Formula & Space group & Theory & Mean atoms-in-molecules (AIM) charge on La [e] & Mean atoms-in-molecules (AIM) charge on Fe [e] & Mean atoms-in-molecules (AIM) charge on N [e] \\
\hline
La2FeN2 & I4/mmm & r2SCAN meta-GGA & 1.66 & 0.11 & -1.71 \\